Calculated properties

orthorhombic ZnCa2BaO4 (Cmmm)
functional: r²SCAN+D4
remark: doubtful: it includes the strain energy of another functional's geometry
ΔE_mix vs. Cmmm Ca3ZnO4 and Cmmm Ba3ZnO4: 49.06 meV/atom

Ba2CaZnO4 (Cmmm)
functional: r2SCAN
remark: doubtful: the cell and its end members may not have kept one structure
ΔE_mix vs. Cmmm Ca3ZnO4 and Cmmm Ba3ZnO4: 115.0 meV/atom